Task: estimate the r2SCAN result for the (1 0 1) facet of intermetallic Fe4CoAl (P4/mmm, #123).
Answer: specific surface energy 2.32 J m-2

Task: estimate the r2SCAN result for Cd6Zr7TcB14O42 (R-3, #148).
Answer: K0 143 GPa

Q: What does r²SCAN+rVV10 give for cesium tin oxide (Cs6SnO) (C2/m, #12)?
A: The mean atomic volume is 57.6 Å³ per atom.

Task: estimate the G₀W₀@HSE06 (with r²SCAN's spin-orbit coupling added) result for ordered In0.625Ga0.375N (P-4, #81) (start: HSE06).
Answer: smallest direct quasiparticle gap from G0W0 on top of HSE06, including SOC 1.52 eV and difference between the lowest direct and fundamental band gaps (E_dir − Eg) from G₀W₀ on top of HSE06, including SOC 0.00 eV

Q: What does r2SCAN give for lithium ruthenium oxide (LiRuO3) (C2/m, #12)?
A: The largest local moment is 1.43 Bohr magnetons, the saturation magnetisation μ_0M_s is 0.00 T and the energy change from FM to the most stable non-FM ordering is -143 meV per magnetic atom.

Q: What does r2SCAN give for the (0 0 1) facet of Be3(PO4)2 (beryllium phosphate) (C2/c, #15)?
A: The specific surface energy is 0.44 J m-2.

Task: estimate the r2SCAN result for the (013) surface of K4Li3Tl2Ga3F18 (Immm).
Answer: specific surface energy 0.45 J m-2

Q: What does r²SCAN (on a learned potential's structures, which DFT didn't relax again where its forces were small, with any size correction from that potential's own relaxations) give for WO3 (tungsten trioxide) (R3c, #161) (ion: Cu, by: interstitial, directions: 1)?
A: The lowest energy barrier for long-range migration of interstitial Cu is 0.82 eV.

Q: What does HSE06 give for strontium titanium tin oxide (Sr14Ti15SnO45) (P4, #75) (NSP calculation)?
A: The mean atomic volume is 11.9 Å³ per atom.

Task: estimate the r2SCAN result for copper titanium tantalum oxide (Cu3Ti4TaO12) (P6_3/mcm, #193).
Answer: D_calc 5.53 g/cm^3, formation energy ΔEcp relative to the most competing phases 41 meV atom⁻¹ and atomization energy per atom 6.23 eV per atom

Task: estimate the r²SCAN+rVV10 result for Mg6Sb2Te3 (I-4m2, #119).
Answer: K0 39 GPa

Task: estimate the r²SCAN+rVV10 result for the (1 1 1) facet of intermetallic PtCu2Zn (P4/mmm, #123).
Answer: specific surface energy 1.83 J m-2

Task: estimate the r²SCAN+D4 result for Al3SbTe3 (Pmm2, #25).
Answer: mean atomic volume 31.3 Å³ per atom

Q: What does r2SCAN give for silver hafnium niobium oxide (Ag8HfNb7O24) (R3, #146)?
A: The mean atomic volume is 12.3 Å³ per atom.

Q: What does optB86b-vdW give for intermetallic Hf3Bi2 (I4/mmm, #139)?
A: The E_f is -0.12 eV per atom.

Q: What does r2SCAN give for Sc2OsGa (Fm-3m)?
A: The G-modulus is 55 GPa and the Young's modulus (Y) is 146 GPa.

Task: estimate the r2SCAN result for ordered Mg0.5Zn0.5Al2O4 (R-3m, #166).
Answer: D_calc 4.10 g/cm^3, formation energy ΔEcp relative to the most competing phases 0 meV atom⁻¹ and atomization energy per atom 5.95 eV per atom

Task: estimate the r2SCAN result for the (11-22) facet of ordered In0.25Ga0.75Sb0.75As0.25 (P6_3mc, #186).
Answer: specific surface energy 0.60 J m-2

Task: estimate the HSE06 result for Ca16Si3Sb2Te7 (P1).
Answer: calculated minimum direct energy gap 1.69 eV and calculated Eg^SOC 1.53 eV

Q: What does r2SCAN give for Ir4Ta3HfGe4H (Cm, #8) (NSP calculation)?
A: The D_calc is 13.46 g/cm^3 and the atomization energy per atom is 6.53 eV per atom.

Task: estimate the r²SCAN+U result for Mo4AlCu2Cs3O16 (I-42d, #122).
Answer: D_calc 4.33 g/cm^3 and formation energy ΔEcp relative to the most competing phases 20 meV atom⁻¹

Q: What does r2SCAN give for GaO (gallium monoxide) (Imm2, #44)?
A: The K0 is 77 GPa.

Task: estimate the r²SCAN+rVV10 result for GaCl2F (Ama2).
Answer: calculated minimum direct energy gap 4.52 eV

Q: What does HSE06 give for HfGaLaCaO6 (Pc, #7)?
A: The calculated bandgap is 6.53 eV.

Task: estimate the r²SCAN, of the electrons alone, at long wavelengths result for scandium tungsten oxide (Sc2WO6) (P2/c, #13).
Answer: refractive index n 2.272 and Δn 0.115

Q: What does r2SCAN give for intermetallic Co3NiCu8 (P3m1, #156)?
A: The D_calc is 9.16 g/cm^3, the formation energy ΔEcp relative to the most competing phases is 71 meV atom⁻¹ and the atomization energy per atom is 4.10 eV per atom.

Task: estimate the HSE06 result for mercury gallium selenide (Hg5Ga2Se8) (P-4, #81).
Answer: calculated bandgap 1.01 eV

Task: estimate the r2SCAN result for lanthanum indium oxide (La2InO2) (I4/mmm, #139).
Answer: magnetization M 0.00 μ_B/atom

Task: estimate the HSE06 with spin-orbit coupling result for MgHgTe2 (P-4m2).
Answer: calculated bandgap 1.13 eV

Task: estimate the r2SCAN result for potassium iron germanide (KFe12Ge6) (P-62m, #189).
Answer: mean atomic volume 15.4 Å³ per atom

Task: estimate the r²SCAN0 result for lutetium scandium aluminum oxide (Lu2ScAlO6) (P2_1/c, #14).
Answer: magnetization M 0.00 μ_B/atom

Task: estimate the r2SCAN result for the (0001) facet of titanium nitride (Ti6N7) (P-3m1, #164).
Answer: specific surface energy 0.04 J m-2